Calculated properties

At the SevenNet-0 (machine-learned potential) level, In_Zn (site 4 of 4) in Zn₃S₂Se (R3) (1 of 12 replaced) shows an energy of substitution of 0.75 eV. According to DFT-PBE, Co_Li in LiNaAg₂O₂ (C2/c) (1 of 4 replaced) has an energy of substitution of 3.11 eV. At the PET-OMat-S (machine-learned potential) level, Cd_Zn (site 2 of 3) in Mg₂Zn₃O₅ (R3m) (1 of 9 replaced) shows an energy of substitution of 1.05 eV. At the DFT-PBEsol level, Ba_Sr in Sr₂ZrSnO₆ (I4/m) (1 of 6 replaced) shows an energy of substitution of 0.21 eV. According to MACE-MPA-0+D3(BJ) (machine-learned potential), O_N (next to 3 Ge) in Ge₃Si₃N₈ (P-6) (1 of 16 replaced) has an energy of substitution of -1.70 eV. According to PET-OMat-S+D3(BJ) (machine-learned potential), W_Mo (site 1 of 4) in Mo₄S₅Se₃ (P3m1) (1 of 12 replaced) has an energy of substitution of 0.29 eV. At the DFT-PBE level, Hf_Ta in CaTaFe₄ (F-43m) (1 of 4 replaced) (remark: doubtful: it includes the strain energy of another functional's geometry) shows an energy of substitution of -0.62 eV. According to DFT-PBEsol, Na_K in gamma-KNO₃ (1 of 7 replaced) (remark: doubtful: it includes the strain energy of another functional's geometry) has an energy of substitution of 0.54 eV. According to SevenNet-l3i5 (machine-learned potential), Si_Ga in GaAl₇ (Cmmm) (1 of 4 replaced) has an energy of substitution of 0.30 eV. At the DFT-PBE level, As_Te (next to 3 W) in WMoS₂Te₂ (P3m1) (1 of 8 replaced) (remark: doubtful: it includes the strain energy of another functional's geometry) shows an energy of substitution of 0.32 eV. At the DFT-PBE level, Pb_Al in Al₄As₃P (P-43m) (1 of 16 replaced) shows an energy of substitution of 2.16 eV. At the DFT (LDA) level, As_S in Cd₂SSe (P4/nmm) (1 of 8 replaced) (remark: doubtful: it includes the strain energy of another functional's geometry) shows an energy of substitution of 1.93 eV. According to MACE-MPA-0 (machine-learned potential), As_C in 2H-SiC ((0001)-oriented, in-plane biaxial strain of +1.5%, 1 of 18 sites doped) has an energy of substitution of 2.92 eV. At the MACE-MPA-0 (machine-learned potential) level, Cd_Ga (site 4 of 4) in a sheet of Ga₄Se₃S (1 of 16 replaced) shows an energy of substitution of 0.72 eV. According to DFT-PBEsol, Pb_Cr in WCr₂P₃ (P-6m2) (1 of 8 replaced) has an energy of substitution of 6.38 eV. At the PET-OMAD-S (machine-learned potential) level, P_Si in SnGeSi (P-3m1) (1 of 8 replaced) shows an energy of substitution of 0.31 eV.